Task: estimate the DFT-LDA result for Ge3C4 [No. 8].
Answer: D(E) averaged from about 0.4 eV below to about 0.4 eV above EF 0.169 states/eV per atom

Task: estimate the HSE06 hybrid DFT result for a neutral Ru-on-P antisite in SrRu2P2 [I4/mmm] (25-atom cell).
Answer: D(E) averaged from about 0.4 eV below to about 0.4 eV above EF 0.434 states/eV per atom

Q: What does rev-vdW-DF2 give for a (010) slab of Ca2In [No. 62] (5.3 Å thick layer)?
A: The D(E) averaged from about 0.2 eV below to about 0.2 eV above EF is 0.777 states/eV per atom.

Q: What does DFT (PBEsol) give for a neutral Ge vacancy (site 1 of 2) in Si4CGe3 [P-4m2] (64-atom cell, from the pure elements)?
A: The ΔEf is 1.44 eV.

Task: estimate the PET-OMAD-S (machine-learned potential) result for La substituting for Sr (9-fold site) in Sr5Ag2In [Fmmm] (1 in 20).
Answer: substitution energy 0.29 eV

Task: estimate the BEEF-vdW result for Mg5La6Ag [No. 65] (remark: doubtful: it includes the strain energy of another functional's geometry).
Answer: enthalpy of formation -0.14 eV/atom

Task: estimate the HSE06 hybrid DFT result for a neutral H interstitial in GaB4P5 [R3m] (30-atom cell, from the pure elements) (remark: doubtful: it includes the strain energy of another functional's geometry).
Answer: ΔEf 2.00 eV

Q: What does SOGGA11 give for PrScPt2Ge2 [C2/m]?
A: The D(E) averaged from about 0.4 eV below to about 0.4 eV above EF is 1.110 states/eV per atom, the spin polarization near the Fermi level is 63.72 % and the highest spin moment of any atom is 1.878 μ_B.

Q: What does WC give for neutral Bi_{Sc} (next to 1 As, 2 Bi and 3 Sb) in Sc4AsSb2Bi [No. 10] (periodic cell with 32 atoms)?
A: The D(E) averaged from about 0.4 eV below to about 0.4 eV above EF is 0.226 states/eV per atom.

Task: estimate the r2SCAN meta-GGA result for the (101) surface of MnRh5In4 [P4/mmm] (9.3 Å film).
Answer: D(E) averaged from about 0.2 eV below to about 0.2 eV above EF 0.462 states/eV per atom, spin polarization near the Fermi level 9.39 % and highest spin moment of any atom 4.095 μ_B

Task: estimate the r²SCAN+SOC result for a (001) slab of LaBrI2 [No. 11] (22.5 Å thick layer) (remark: doubtful: it includes the strain energy of another functional's geometry).
Answer: specific surface energy 0.05 J m-2

Q: What does PET-OMAD-S (machine-learned potential) give for neutral V_{Si} in BaCu2Si [No. 166] (32-site supercell, all Δμ = 0 relative to the elemental phases)?
A: The ΔEf is 2.42 eV.

Q: What does DFT-LDA give for orthorhombic perovskite YGaO3 (remark: doubtful: it includes the strain energy of another functional's geometry)?
A: The enthalpy of formation is -3.15 eV/atom.

Task: estimate the BEEF-vdW result for the (101) surface of SrSc4Zn5 [P4/mmm] (10.0 Å film) (remark: doubtful: it includes the strain energy of another functional's geometry).
Answer: specific surface energy 1.24 J m-2

Task: estimate the HSE12s result for a (110) slab of TaMoN [No. 129] (6.5 Å thick layer).
Answer: vacuum work function 3.79 eV

Q: What does rev-vdW-DF2 give for Sc_{Hf} in HfTe5 [No. 63] (1-in-6 replacement)?
A: The theoretical energy gap between occupied and unoccupied states is 0.000 eV.